Computed values

At the r2SCAN+rVV10 level, the reaction Nb-O + NH3 → Nb-NH2 + H-O of one molecule with one Nb-O bond in Nb2O5 in non-crystalline form (at one 3.39 Å bond picked for a low transition state, with the attacked Nb bonded to 5 O, and the leaving O to 2 Nb at angles of 113° and 134° to the bond, at the transition state) (remark: a learned potential made the glass; other bonds change too; the attacked bond doesn't fully break) shows a Bader charge of the attacked Nb of 2.77 e, a Bader charge of the leaving O of -1.26 e, a Bader charge of the molecule's N of -1.40 e and a Bader charge of the transferred H of 0.64 e.